First-principles data

crystal & system & theory & remark & result \\
\hline
the gas-phase reaction HfCl3(OPh) → HfCl3 + OPh & - & a collision-limit estimate on ωB97M-V//PBE0-D3(BJ) & not checked against measurements & log10 of an upper bound on the high-pressure rate constant in s⁻¹ (200 °C) -29.8; log10 of an upper bound on the high-pressure rate constant in s⁻¹ (300 °C) -21.4; log10 of an upper bound on the high-pressure rate constant in s⁻¹ (400 °C) -15.5 \\
gas-phase reaction Pd(iPr-amd)2 → Pd(iPr-amd) + iPr-amd & iPr-amd: N,N'-diisopropylacetamidinato & a collision-limit estimate on r2SCAN-D4//PBE0-D3(BJ) & not checked against measurements & log10 of an upper bound on the high-pressure rate constant in s⁻¹ (200 °C) -12.6; log10 of an upper bound on the high-pressure rate constant in s⁻¹ (300 °C) -6.5; log10 of an upper bound on the high-pressure rate constant in s⁻¹ (400 °C) -2.2 \\
gas-phase reaction HfF4(NH3) → HfF4 + NH3 & - & a collision-limit estimate on ωB97M(2)//PBE0-D3(BJ) & not checked against measurements & log10 of an upper bound on the high-pressure rate constant in s⁻¹ (200 °C) 5.6; log10 of an upper bound on the high-pressure rate constant in s⁻¹ (300 °C) 7.5; log10 of an upper bound on the high-pressure rate constant in s⁻¹ (400 °C) 8.9 \\
gas-phase reaction RuCpH(CO)2 → RuH(CO)2 + Cp & - & a collision-limit estimate on r2SCAN-D4//PBE0-D3(BJ) & not checked against measurements & log10 of an upper bound on the high-pressure rate constant in s⁻¹ (200 °C) -27.8; log10 of an upper bound on the high-pressure rate constant in s⁻¹ (300 °C) -19.3; log10 of an upper bound on the high-pressure rate constant in s⁻¹ (400 °C) -13.3 \\
the gas-phase reaction GaMe2(OH) → GaMe(OH) + Me & - & a collision-limit estimate on PBE0-D3(BJ) & not checked against measurements & log10 of an upper bound on the high-pressure rate constant in s⁻¹ (200 °C) -15.2; log10 of an upper bound on the high-pressure rate constant in s⁻¹ (300 °C) -9.3; log10 of an upper bound on the high-pressure rate constant in s⁻¹ (400 °C) -5.3 \\
the gas-phase reaction TeCl(OEt) → TeCl + OEt & - & a collision-limit estimate on ωB97M-V//PBE0-D3(BJ) & not checked against measurements; spin-orbit coupling is treated only roughly & log10 of an upper bound on the high-pressure rate constant in s⁻¹ (200 °C) -4.9; log10 of an upper bound on the high-pressure rate constant in s⁻¹ (300 °C) -0.8; log10 of an upper bound on the high-pressure rate constant in s⁻¹ (400 °C) 2.0 \\
gas-phase reaction TaF → Ta + F & - & a collision-limit estimate on PBE0-D3(BJ) & not checked against measurements; spin-orbit coupling is treated only roughly & log10 of an upper bound on the high-pressure rate constant in s⁻¹ (200 °C) -45.4; log10 of an upper bound on the high-pressure rate constant in s⁻¹ (300 °C) -34.8; log10 of an upper bound on the high-pressure rate constant in s⁻¹ (400 °C) -27.3 \\
the gas-phase reaction RhCp(CO)(CNMe) → RhCp(CNMe) + CO & CNMe: methyl isocyanide & a collision-limit estimate on CCSD(T)//PBE0-D3(BJ) & not checked against measurements; a ground state's spin is unsure & log10 of an upper bound on the high-pressure rate constant in s⁻¹ (200 °C) -8.5; log10 of an upper bound on the high-pressure rate constant in s⁻¹ (300 °C) -3.8; log10 of an upper bound on the high-pressure rate constant in s⁻¹ (400 °C) -0.5 \\
the gas-phase reaction Y(iPr-fmd)3 → Y(iPr-fmd)2 + iPr-fmd & iPr-fmd: N,N'-diisopropylformamidinato & a collision-limit estimate on ωB97M(2)//PBE0-D3(BJ) & not checked against measurements; the functionals disagree widely & log10 of an upper bound on the high-pressure rate constant in s⁻¹ (200 °C) -33.7; log10 of an upper bound on the high-pressure rate constant in s⁻¹ (300 °C) -23.8; log10 of an upper bound on the high-pressure rate constant in s⁻¹ (400 °C) -16.8 \\
gas-phase reaction MgCl(SH) → MgCl + SH & - & a collision-limit estimate on PBE0-D3(BJ) & not checked against measurements & log10 of an upper bound on the high-pressure rate constant in s⁻¹ (200 °C) -20.2; log10 of an upper bound on the high-pressure rate constant in s⁻¹ (300 °C) -13.8; log10 of an upper bound on the high-pressure rate constant in s⁻¹ (400 °C) -9.3 \\
gas-phase reaction SiMe3(OSiH3) → SiMe3 + OSiH3 & - & a collision-limit estimate on ωB97M(2)//PBE0-D3(BJ) & not checked against measurements & log10 of an upper bound on the high-pressure rate constant in s⁻¹ (200 °C) -44.7; log10 of an upper bound on the high-pressure rate constant in s⁻¹ (300 °C) -33.6; log10 of an upper bound on the high-pressure rate constant in s⁻¹ (400 °C) -25.8 \\
gas-phase reaction [In(vinyl)Cl2]2 → 2 In(vinyl)Cl2 & - & a collision-limit estimate on PBE0-D3(BJ) & not checked against measurements & log10 of an upper bound on the high-pressure rate constant in s⁻¹ (200 °C) 5.3; log10 of an upper bound on the high-pressure rate constant in s⁻¹ (300 °C) 7.7; log10 of an upper bound on the high-pressure rate constant in s⁻¹ (400 °C) 9.4 \\
gas-phase reaction HfCl4(NMe3) → HfCl4 + NMe3 & - & a collision-limit estimate on PBE0-D3(BJ) & not checked against measurements & log10 of an upper bound on the high-pressure rate constant in s⁻¹ (200 °C) 8.2; log10 of an upper bound on the high-pressure rate constant in s⁻¹ (300 °C) 10.0; log10 of an upper bound on the high-pressure rate constant in s⁻¹ (400 °C) 11.3 \\
gas-phase reaction GeH3I → GeH3 + I & - & a collision-limit estimate on CCSD(T)//PBE0-D3(BJ) & not checked against measurements & log10 of an upper bound on the high-pressure rate constant in s⁻¹ (200 °C) -13.9; log10 of an upper bound on the high-pressure rate constant in s⁻¹ (300 °C) -8.7; log10 of an upper bound on the high-pressure rate constant in s⁻¹ (400 °C) -5.0 \\
gas-phase reaction ZnMeCl → ZnMe + Cl & - & a collision-limit estimate on r2SCAN-D4//PBE0-D3(BJ) & not checked against measurements & log10 of an upper bound on the high-pressure rate constant in s⁻¹ (200 °C) -33.5; log10 of an upper bound on the high-pressure rate constant in s⁻¹ (300 °C) -24.7; log10 of an upper bound on the high-pressure rate constant in s⁻¹ (400 °C) -18.6 \\
gas-phase reaction Te(SiMe3)Cl → TeCl + SiMe3 & - & a collision-limit estimate on r2SCAN-D4//PBE0-D3(BJ) & not checked against measurements; spin-orbit coupling is treated only roughly & log10 of an upper bound on the high-pressure rate constant in s⁻¹ (200 °C) -10.7; log10 of an upper bound on the high-pressure rate constant in s⁻¹ (300 °C) -5.7; log10 of an upper bound on the high-pressure rate constant in s⁻¹ (400 °C) -2.2 \\
the gas-phase reaction CoCl2(tmeda) → CoCl(tmeda) + Cl & tmeda: tetramethylethylenediamine & a collision-limit estimate on CCSD(T)//PBE0-D3(BJ) & not checked against measurements; the program warned about an electronic state & log10 of an upper bound on the high-pressure rate constant in s⁻¹ (200 °C) -29.0; log10 of an upper bound on the high-pressure rate constant in s⁻¹ (300 °C) -21.0; log10 of an upper bound on the high-pressure rate constant in s⁻¹ (400 °C) -15.4 \\
gas-phase reaction Pt(PMe3)4 → Pt(PMe3)3 + PMe3 & - & a collision-limit estimate on ωB97M(2)//PBE0-D3(BJ) & not checked against measurements & log10 of an upper bound on the high-pressure rate constant in s⁻¹ (200 °C) 8.2; log10 of an upper bound on the high-pressure rate constant in s⁻¹ (300 °C) 10.4; log10 of an upper bound on the high-pressure rate constant in s⁻¹ (400 °C) 11.9 \\
the gas-phase reaction Mo(NtBu)2F2 → Mo(NtBu)2F + F & - & a collision-limit estimate on CCSD(T)//PBE0-D3(BJ) & not checked against measurements & log10 of an upper bound on the high-pressure rate constant in s⁻¹ (200 °C) -39.3; log10 of an upper bound on the high-pressure rate constant in s⁻¹ (300 °C) -29.3; log10 of an upper bound on the high-pressure rate constant in s⁻¹ (400 °C) -22.3 \\
the gas-phase reaction GeH2I2 → GeH2I + I & - & a collision-limit estimate on r2SCAN-D4//PBE0-D3(BJ) & not checked against measurements & log10 of an upper bound on the high-pressure rate constant in s⁻¹ (200 °C) -11.0; log10 of an upper bound on the high-pressure rate constant in s⁻¹ (300 °C) -6.2; log10 of an upper bound on the high-pressure rate constant in s⁻¹ (400 °C) -2.7 \\
gas-phase reaction ZrCl3(NC4H8) → ZrCl3 + NC4H8 & NC4H8: pyrrolidino & a collision-limit estimate on CCSD(T)//PBE0-D3(BJ) & not checked against measurements & log10 of an upper bound on the high-pressure rate constant in s⁻¹ (200 °C) -23.0; log10 of an upper bound on the high-pressure rate constant in s⁻¹ (300 °C) -15.7; log10 of an upper bound on the high-pressure rate constant in s⁻¹ (400 °C) -10.5 \\
gas-phase reaction GeH3(vinyl) → GeH3 + vinyl & - & a collision-limit estimate on ωB97M-V//PBE0-D3(BJ) & not checked against measurements & log10 of an upper bound on the high-pressure rate constant in s⁻¹ (200 °C) -20.6; log10 of an upper bound on the high-pressure rate constant in s⁻¹ (300 °C) -13.8; log10 of an upper bound on the high-pressure rate constant in s⁻¹ (400 °C) -9.0 \\
the gas-phase reaction Zn(NH2)(NMe2) → Zn(NH2) + NMe2 & - & a collision-limit estimate on ωB97M(2)//PBE0-D3(BJ) & not checked against measurements & log10 of an upper bound on the high-pressure rate constant in s⁻¹ (200 °C) -14.3; log10 of an upper bound on the high-pressure rate constant in s⁻¹ (300 °C) -8.6; log10 of an upper bound on the high-pressure rate constant in s⁻¹ (400 °C) -4.6 \\
gas-phase reaction TaEtCl4 → TaEtCl3 + Cl & - & a collision-limit estimate on ωB97M(2)//PBE0-D3(BJ) & not checked against measurements & log10 of an upper bound on the high-pressure rate constant in s⁻¹ (200 °C) -24.1; log10 of an upper bound on the high-pressure rate constant in s⁻¹ (300 °C) -16.8; log10 of an upper bound on the high-pressure rate constant in s⁻¹ (400 °C) -11.8 \\
gas-phase reaction RuCl2 → RuCl + Cl & - & a collision-limit estimate on r2SCAN-D4//PBE0-D3(BJ) & not checked against measurements; spin-orbit coupling is treated only roughly & log10 of an upper bound on the high-pressure rate constant in s⁻¹ (200 °C) -30.2; log10 of an upper bound on the high-pressure rate constant in s⁻¹ (300 °C) -22.0; log10 of an upper bound on the high-pressure rate constant in s⁻¹ (400 °C) -16.3 \\
the gas-phase reaction WF3(OH)3 → WF2(OH)3 + F & - & a collision-limit estimate on ωB97M(2)//PBE0-D3(BJ) & not checked against measurements & log10 of an upper bound on the high-pressure rate constant in s⁻¹ (200 °C) -32.2; log10 of an upper bound on the high-pressure rate constant in s⁻¹ (300 °C) -23.5; log10 of an upper bound on the high-pressure rate constant in s⁻¹ (400 °C) -17.4 \\
gas-phase reaction InCl3 → InCl2 + Cl & - & a collision-limit estimate on ωB97M(2)//PBE0-D3(BJ) & not checked against measurements & log10 of an upper bound on the high-pressure rate constant in s⁻¹ (200 °C) -22.5; log10 of an upper bound on the high-pressure rate constant in s⁻¹ (300 °C) -15.5; log10 of an upper bound on the high-pressure rate constant in s⁻¹ (400 °C) -10.7 \\
gas-phase reaction GeEtCl3 → GeCl3 + Et & - & a collision-limit estimate on r2SCAN-D4//PBE0-D3(BJ) & not checked against measurements & log10 of an upper bound on the high-pressure rate constant in s⁻¹ (200 °C) -11.8; log10 of an upper bound on the high-pressure rate constant in s⁻¹ (300 °C) -6.3; log10 of an upper bound on the high-pressure rate constant in s⁻¹ (400 °C) -2.4 \\
the gas-phase reaction ReCl6 → ReCl5 + Cl & - & a collision-limit estimate on PBE0-D3(BJ) & not checked against measurements; spin-orbit coupling is treated only roughly & log10 of an upper bound on the high-pressure rate constant in s⁻¹ (200 °C) 3.0; log10 of an upper bound on the high-pressure rate constant in s⁻¹ (300 °C) 5.5; log10 of an upper bound on the high-pressure rate constant in s⁻¹ (400 °C) 7.2 \\
gas-phase reaction AlEt3(AsH3) → AlEt3 + AsH3 & - & a collision-limit estimate on CCSD(T)//PBE0-D3(BJ) & not checked against measurements; at the collision or kT/h limit & log10 of an upper bound on the high-pressure rate constant in s⁻¹ (200 °C) 13.0 \\
gas-phase reaction PtCpMe3 → PtMe3 + Cp & - & a collision-limit estimate on PBE0-D3(BJ) & not checked against measurements & log10 of an upper bound on the high-pressure rate constant in s⁻¹ (200 °C) -11.8; log10 of an upper bound on the high-pressure rate constant in s⁻¹ (300 °C) -6.1; log10 of an upper bound on the high-pressure rate constant in s⁻¹ (400 °C) -2.1 \\
the gas-phase reaction [AlMe2(NMe2)]2 → 2 AlMe2(NMe2) & - & a collision-limit estimate on ωB97M(2)//PBE0-D3(BJ) & not checked against measurements & log10 of an upper bound on the high-pressure rate constant in s⁻¹ (200 °C) -4.2; log10 of an upper bound on the high-pressure rate constant in s⁻¹ (300 °C) 0.0; log10 of an upper bound on the high-pressure rate constant in s⁻¹ (400 °C) 2.9 \\